rev-vdW-DF2 gives the reaction MoCp(CO)(NO)* → Mo(CO)(NO)* + (Cp)* on Mo(321) (remark: the barrier may be too low, as DFT didn't follow the whole path; the saddle is mainly another motion than the bond's breaking) a dTS(Mo-C), breaking bond of 3.54 Å, a transition-state imaginary-mode wavenumber with immobile slab atoms, sign dropped of 41 1/cm, a Bader charge on the adsorbate in the transition state (net) of -2.93 e and a zero-point energy contribution to the forward activation barrier of -0.17 eV. rev-vdW-DF2 predicts that the reaction Mo(Cp)* → Mo* + (Cp)* on Si-terminated Mo3Si(110) has a dTS(Mo-C), breaking bond of 3.02 Å, a transition-state imaginary-mode wavenumber with immobile slab atoms, sign dropped of 26 1/cm, a Bader charge on the adsorbate in the transition state (net) of -0.17 e and a zero-point energy contribution to the forward activation barrier of -0.08 eV. rev-vdW-DF2 predicts that *Mo(C₆H₆)(NH₃) → *Mo(NH₃) + *C₆H₆ on β-Mo₂N(001) (Mo/N-terminated) has a dTS(Mo-C), breaking bond of 3.21 Å, a transition-state imaginary-mode wavenumber with immobile slab atoms, sign dropped of 18 1/cm, a Bader charge on the adsorbate in the transition state (net) of -0.49 e and a zero-point energy contribution to the forward activation barrier of 0.03 eV. rev-vdW-DF2 gives the reaction Mo(cyclo[CCHCHCHCHCH])* → Mo* + cyclo[CCHCHCHCHCH]* on Si-terminated tetragonal MoSi2(112) (remark: DFT didn't follow the whole path) a dTS(Mo-C), breaking bond of 2.37 Å, a transition-state imaginary-mode wavenumber with immobile slab atoms, sign dropped of 73 1/cm, a Bader charge on the adsorbate in the transition state (net) of -0.41 e and a zero-point energy contribution to the forward activation barrier of -0.05 eV.